Relaxed structures from a DFT study of these cases:
- a 2-atom Nb cluster on Ru(0001), with a full layer of H in fcc hollows
- a single Nb adatom on Ru(0001), with a full layer of H in fcc hollows
- a 3-atom Nb cluster on Ru(0001), with a full layer of H in fcc hollows
- a 4-atom Nb cluster on Ru(0001), with a full layer of H in fcc hollows
- a 5-atom Nb cluster on Ru(0001), with a full layer of H in fcc hollows
- a 6-atom Nb cluster on Ru(0001), with a full layer of H in fcc hollows

They can include metastable forms and reference structures, such as a clean host or a free molecule. Learned potentials proposed many of the starting structures, and made any amorphous part.

A slab (H16Nb6Ru64), relaxed in RPBE with the first 32 atoms held:
86
Lattice="10.788 0 0 -5.394 9.3427 0 0 0 25.9" pbc="T T F"
Ru -0.002 1.559 2
Ru 2.695 1.559 2
Ru 5.392 1.559 2
Ru 8.089 1.559 2
Ru -1.35 3.894 2
Ru 1.347 3.894 2
Ru 4.044 3.894 2
Ru 6.741 3.894 2
Ru -2.699 6.23 2
Ru -0.002 6.23 2
Ru 2.695 6.23 2
Ru 5.392 6.23 2
Ru -4.047 8.566 2
Ru -1.35 8.566 2
Ru 1.347 8.566 2
Ru 4.044 8.566 2
Ru 1.347 0.78 4.126
Ru 4.044 0.78 4.126
Ru 6.741 0.78 4.126
Ru 9.438 0.78 4.126
Ru -0.002 3.116 4.126
Ru 2.695 3.116 4.126
Ru 5.392 3.116 4.126
Ru 8.089 3.116 4.126
Ru -1.35 5.452 4.126
Ru 1.347 5.452 4.126
Ru 4.044 5.452 4.126
Ru 6.741 5.452 4.126
Ru -2.699 7.787 4.126
Ru -0.002 7.787 4.126
Ru 2.695 7.787 4.126
Ru 5.392 7.787 4.126
Ru 4.039 8.563 6.243
Ru 0.002 1.571 6.262
Ru 2.705 1.565 6.253
Ru 5.395 1.562 6.299
Ru 8.082 1.566 6.258
Ru -1.348 3.889 6.293
Ru 1.34 3.888 6.301
Ru 4.047 3.895 6.298
Ru 6.738 3.893 6.287
Ru -2.702 6.234 6.293
Ru -0.006 6.227 6.284
Ru 2.691 6.219 6.268
Ru 5.395 6.22 6.258
Ru -4.036 8.562 6.262
Ru -1.359 8.563 6.301
Ru 1.335 8.568 6.268
Ru 1.382 0.8 8.419
Ru 4.029 0.801 8.435
Ru 6.743 0.787 8.447
Ru 9.408 0.783 8.395
Ru 2.706 3.092 8.435
Ru 5.381 3.11 8.441
Ru -1.345 5.455 8.407
Ru 4.051 5.45 8.448
Ru 2.664 7.768 8.395
Ru 5.378 7.76 8.395
Ru -0.019 3.096 8.513
Ru 8.099 3.098 8.512
Ru 1.342 5.459 8.503
Ru 6.73 5.47 8.512
Ru -2.724 7.782 8.512
Ru 0.002 7.779 8.504
H 5.376 9.335 9.166
H 2.659 0.007 9.54
H 5.329 0.013 9.516
H 1.335 2.303 9.54
H 4.051 2.342 9.527
H 0.063 4.637 9.513
H 2.674 4.614 9.516
H 7.974 4.607 9.504
H -1.349 7.082 9.513
H 6.819 2.335 9.583
H 5.428 4.745 9.585
H 3.941 7.3 9.72
H 2.859 9.14 9.695
H -1.39 3.048 9.76
H -3.453 6.62 9.76
H 0.941 6.774 9.852
Nb 8.624 1.35 10.794
Nb 5.476 6.805 10.793
Nb 2.726 6.317 10.879
Nb 1.433 8.548 10.882
Nb 0.294 0.18 10.965
Nb 3.753 8.402 12.273

A slab (H16Nb6Ru64), relaxed in PBEsol with the first 32 atoms held:
86
Lattice="10.788 0 0 -5.394 9.3427 0 0 0 25.9" pbc="T T F"
Ru -0.002 1.559 2
Ru 2.695 1.559 2
Ru 5.392 1.559 2
Ru 8.089 1.559 2
Ru -1.35 3.894 2
Ru 1.347 3.894 2
Ru 4.044 3.894 2
Ru 6.741 3.894 2
Ru -2.699 6.23 2
Ru -0.002 6.23 2
Ru 2.695 6.23 2
Ru 5.392 6.23 2
Ru -4.047 8.566 2
Ru -1.35 8.566 2
Ru 1.347 8.566 2
Ru 4.044 8.566 2
Ru 1.347 0.78 4.126
Ru 4.044 0.78 4.126
Ru 6.741 0.78 4.126
Ru 9.438 0.78 4.126
Ru -0.002 3.116 4.126
Ru 2.695 3.116 4.126
Ru 5.392 3.116 4.126
Ru 8.089 3.116 4.126
Ru -1.35 5.452 4.126
Ru 1.347 5.452 4.126
Ru 4.044 5.452 4.126
Ru 6.741 5.452 4.126
Ru -2.699 7.787 4.126
Ru -0.002 7.787 4.126
Ru 2.695 7.787 4.126
Ru 5.392 7.787 4.126
Ru 0.003 1.574 6.207
Ru 2.706 1.565 6.198
Ru 5.392 1.562 6.239
Ru 8.079 1.568 6.201
Ru -1.347 3.889 6.238
Ru 1.343 3.886 6.242
Ru 4.046 3.895 6.238
Ru 6.735 3.891 6.232
Ru -2.703 6.236 6.241
Ru -0.006 6.228 6.23
Ru 2.698 6.22 6.218
Ru 5.391 6.215 6.207
Ru -4.03 8.563 6.202
Ru -1.359 8.564 6.247
Ru 1.337 8.565 6.218
Ru 4.036 8.559 6.185
Ru 1.389 0.81 8.325
Ru 4.026 0.804 8.331
Ru 6.733 0.793 8.341
Ru 9.413 0.779 8.283
Ru 2.71 3.091 8.333
Ru 5.379 3.105 8.343
Ru -1.343 5.456 8.314
Ru 2.683 7.753 8.296
Ru 5.368 7.765 8.289
Ru -0.022 3.094 8.402
Ru 8.1 3.101 8.386
Ru 1.338 5.458 8.388
Ru 4.048 5.456 8.377
Ru 6.735 5.465 8.395
Ru -2.723 7.777 8.396
Ru 0 7.779 8.396
H 5.392 9.34 8.987
H 2.663 0.012 9.407
H 5.312 0.011 9.389
H 1.335 2.309 9.421
H 4.048 2.342 9.409
H 6.795 2.356 9.447
H 0.058 4.636 9.387
H 2.667 4.592 9.386
H 7.998 4.616 9.367
H 5.437 4.712 9.449
H -1.353 7.074 9.388
H 2.678 9.27 9.41
H -1.381 3.07 9.625
H -3.442 6.576 9.646
H 0.88 6.76 9.707
H 3.785 7.834 10.265
Nb 5.421 6.823 10.504
Nb 8.57 1.389 10.609
Nb 2.689 6.317 10.639
Nb 1.412 8.536 10.714
Nb 0.178 0.234 10.777
Nb 3.684 8.467 12.07
